First-principles data

Y2NiIn2Sn4 in Cmmm | r²SCAN+rVV10 | volume: 23.8 Å³/atom
rock-salt PbS, Cl_i | the study of a defect (r²SCAN+rVV10, against HSE06's band edges) | defect's formation energy in mid-gap, under the growth that favours it: 2.25 eV | interstitial's formation energy in mid-gap, from its element: 0.73 eV
Nb2Co3Si in P63/mmc | r²SCAN (remark: the magnetic order is undecided) | largest atomic moment: 0.64 μB | magnetisation: 0.00 T | size of the spin polarisation at Fermi level: 0.00 % | lead of parallel spins over the best other order: -3 meV per magnetic atom
beta-NiC2O4 | r²SCAN+rVV10 | shear modulus: 52 GPa | Young's modulus: 128 GPa
TiNi2Cu in Pmmn, (001) facet, spin polarisation off | r²SCAN+rVV10 | work function: 4.82 eV
Y2NiGaSi5 in Amm2 | r²SCAN | density: 4.59 g/cm³ | energy above competing phases: 136 meV/atom | cohesive energy: 4.84 eV/atom | states at Fermi level: 0.37 per eV per atom
LiEu2Mg in P4/mmm | r²SCAN+rVV10 | shear modulus: 13 GPa | Young's modulus: 31 GPa
BiScO4 in I41md | HSE | computed least direct gap: 1.36 eV | computed band gap with spin-orbit coupling: 1.39 eV
BaS4O13 in C2/c | r²SCAN | depth of the self-trapped hole's level: 2.67 eV | hole self-trapping energy: 1.207 eV
Sc4AsSe3 in I4/mmm | r²SCAN | density: 5.00 g/cm³ | energy above competing phases: 11 meV/atom | cohesive energy: 5.11 eV/atom | states at Fermi level: 0.45 per eV per atom
Laves phase CsBi2 in Fd-3m | r²SCAN+rVV10 | density: 8.05 g/cm³ | energy above competing phases: -42 meV/atom | cohesive energy: 2.36 eV/atom | states at Fermi level: 0.43 per eV per atom
Mg8Hg3SnS12 in P1 | r²SCANh | volume: 23.9 Å³/atom
Cu15AuSi8Se16S8 in P1 | r²SCANh | formation energy: -0.44 eV/atom
Ir2BeGa in Fm-3m | MS2 | formation energy: -0.49 eV/atom
BeGeP2 in I-42d, (116) surface | r²SCAN | surface energy: 1.23 J/m2
MnZr23N12 in Pmm2, no spin | r²SCAN | volume: 15.8 Å³/atom
Cs2UO4 in I4/mmm, (001) facet | r²SCAN+rVV10 | surface energy: 0.21 J/m2
wurtzite CdSe in P63mc, (10-10) facet | r²SCAN+rVV10 | surface energy: 0.43 J/m2
MgZrO3 in R-3 | HSE | complexity factor of the electrons in HSE06: 8.2 | electron mass in HSE06, in the lightest direction: 2.51 mₑ | electron mass in HSE06, in the heaviest direction: 7.15 mₑ | least vertical distance from the electrons' band to the next, near its edge, in HSE06: 0.22 eV | assured complexity factor of the electrons in HSE06: 8.2 | assured density-of-states mass of the electrons in HSE06: 10.90 mₑ
K3Zn2O4 in C2/c | r²SCAN | volume: 16.1 Å³/atom
In31CrTe16S32 in Cm | r²SCAN+rVV10 | volume: 30.6 Å³/atom
MgZn3Te4 in P-4m2 | r²SCAN+rVV10 | density: 5.16 g/cm³ | energy above competing phases: 12 meV/atom | cohesive energy: 2.76 eV/atom
MgGa2Te2S2 in R-3m | HSE06+D3 | computed band gap: 2.06 eV
In3GaO6 in Ia-3, N_i | r²SCAN, against HSE06's band edges | defect's donor level, below the conduction-band bottom: 0.77 eV | defect's deepest level, from the nearer band edge: 0.79 eV